DFT results

| Formula | Space group | System | Theory | Remark | Result |
|---|---|---|---|---|---|
| As1 Ga2 In1 Sb2 | P3m1 | neutral Sb vacancy (VSb) (next to 4 Ga), 24-atom cell, μi = μi(pure element) | GGA-PBEsol | doubtful | formation energy E_f 2.59 eV |
| potassium strontium orthovanadate | Pnma | Pb-for-Sr substitution (Pb_Sr), site fraction 1/4 | AM05 | doubtful: it includes the strain energy of another functional's geometry | substitutional energy 4.52 eV |